DFT results

According to rev-vdW-DF2, CHCHCHCCHCH* dissociation to CHCHCCHCHC* + H* at the (100) surface of rhodium has a C-H bond length in the transition state (breaking bond) of 1.48 Å, a transition-state imaginary-mode wavenumber with immobile slab atoms, sign dropped of 694 cm^-1, a net Bader charge on the adsorbate in the activated complex of -0.70 e and a ZPE correction to E<sub>a</sub>,fwd of -0.19 eV.
At the r2SCAN level, interstitial N in Os in P63/mmc (most stable site, N next to 4 Os, N taken from NH3 with release of H2) (remark: this method missed its lab check on heats of solution) shows an E<sub>sol</sub> (no ZPE) of 4.26 eV and a ZPE-corrected solution energy of 3.89 eV.
According to r2SCAN, Mg at the Rh position in orthorhombic rhodium silicide in Pnma, No. 62 (rich limits set by the pure elements or spontaneous vacancies, ignoring other compounds) (remark: not checked against measurements) has a heat of solution of bulk magnesium at the Rh-rich limit of 2.07 eV and a heat of solution of bulk magnesium at the Si-rich limit of 0.38 eV.
According to HSE06-D3(BJ)//r2SCAN+rVV10, the reaction Cu(CF3COO)2* → Cu vacancy + Cu(CF3COO)2(g) at a top Cu atom (originally bonded to 4 Cl) on (001) CuCl<sub>2</sub> surface (1.67 nm² cell) (remark: not checked against measurements; a lower magnetic state may exist; its electronic state is in doubt) has an energy change on desorption of the etch product of 2.52 eV.
At the HSE06 level, Re on Mo's site beside O on Te's site in free-standing monolayer 2H-MoTe2 (remark: such sites, shapes and spins missed their lab check) shows a total magnetic moment (spin only) in charge state +1 of 0.0 μB, a nearest-neighbor Re–O distance in charge state +1 of 2.04 Å, a net atomic charge of Re from Bader analysis, charge state +1 of 0.46 e, a nearest-neighbor O–Re distance in charge state +1 of 2.04 Å, a net atomic charge of O from Bader analysis, charge state +1 of -1.11 e and a total magnetic moment (spin only) in charge state 0 of 1 μB.
At the HSE06 level, the Al–Ti complex (Al<sub>Zr</sub>–Ti<sub>Hf</sub>) in HZO in Pc, No. 7 (polar orthorhombic phase, Hf and Zr in alternate (001) planes, charge 0, spin 1/2, about C1 symmetry, nucleus: Hf with 7 O at 2.00 to 2.31 Å, 2.31 Å from the atom with the most spin) (remark: a lower, rearranged state exists; the isotropic part lacks core polarization) shows an isotropic component of the ¹⁷⁷Hf hyperfine tensor of -12.7 MHz and a ¹⁷⁷Hf dipolar HFC A<sub>dip</sub> (A∥ = A<sub>iso</sub> + 2A_dip) of -0.25 MHz.
At the HSE06 ΔSCF on r2SCAN+rVV10 geometries level, a C atom (in C3H5O2; bonded to 2 H and 2 C) of reacted EtCOOH (split into C3H5O2 (on Zr) and H (on O)) on ZrO<sub>2</sub>(-111) (monoclinic, clean surface) (coverage 0.75 per nm²) (remark: not checked against measurements; other products may be lower) shows a core-level C 1s binding-energy shift (relative to C bonded to 2 H and 2 C in gaseous EtCOOH) of -1.07 eV.
According to rev-vdW-DF2, CH<sub>2</sub>CHCHCH adsorbed on the Hf/N termination of HfN(100) (remark: this method missed its lab check) has a ΔE<sub>f</sub> [CH<sub>4</sub>(g)/H<sub>2</sub>(g) reference] of 3.60 eV.
According to PBEsol, Mg at the coincidence interface of Ir(111) with bcc Ta(110) (one solute atom per 0.77 nm², matched at 6:5 surface cells, rotated by 19.5°, Ta strained by 0.8% and -1.3%) (remark: the same calculation in r2SCAN missed its lab check; an idealized interface, with no sites tried inside the Ta; the conductor would break within itself first) has an effect of solute on work of separation, per solute atom, Rice-Wang (positive = cohesion-enhancing, negative = embrittling), Ir-side fracture surface carrying the solute of -0.80 eV.
At the ωB97X-D3(BJ) level, gaseous Sn(CH3)F3 shows a permanent dipole moment of 4.65 D.
According to r2SCAN+rVV10 with HSE06 band edges, Cr at the Ga position in tetragonal GaAlSb<sub>2</sub> in P-4m2, No. 115 (an ordered alloy) (remark: unreliable, as a larger cell changes the relaxation energy greatly; this method missed its lab check on levels) has a reorganisation energy λ for hole capture by a centre of charge -1 of 0.14 eV and a mean phonon energy of the q → q + 1 hole-capture transition with q = -1 of 15 meV.
According to LAK on r2SCAN geometries, an O atom (bonded to 2 In and 2 Ga; 2.98 Å from the defect) at an O vacancy holding one H (charge -1; as H on metal; the missing O was bonded to 1 In, 1 Ga and 1 Zn; nearest metals Zn at 1.7 Å, Ga at 1.9 Å, In at 2.6 Å, Ga at 3.0 Å and Ga at 3.4 Å) in In-Ga-Zn oxide (amorphous, 1:2:1 metal atomic ratio) (remark: such values missed their lab check; a learned potential made the glass; it may ionize in a larger cell; metals trap two of the electrons, and in HSE06 such forms are almost never as stable as charge +1; the sign means little, as η is near 1) has a ¹⁷O quadrupolar coupling constant C_Q of 2.04 MHz.